Computed values

crystal & system & theory & remark & activation energy for reaction out of the adsorbed state from the Arrhenius equation at 250 °C [eV] & decadic logarithm of the rate coefficient in s⁻¹ for reaction out of the adsorbed state at 250 °C & lg of the reactive collision probability at the surface at 250 °C \\
\hline
methyl-functionalized amorphous SiO$_{2}$ representing SiOCH (Si-CH$_{3}$ density 2.8 nm⁻², OH density 1.4 nm⁻²) after the surface reaction O-H* + MoCl$_{5}$ → O-MoCl$_{4}$* + HCl & reaction MoCl4* + H2 → MoHCl3* + HCl, 1.45 nm² supercell, gas pressure 10 Pa & transition-state theory on optB88-vdW//r²SCAN+rVV10 & not checked against measurements; from a constrained structure, not a true saddle; one patch of a glass that a learned potential made; the reference surface relaxed to a lower form; the slab may have a lower form; with estimated vibrations & 0.81 & 3.0 & -9.5 \\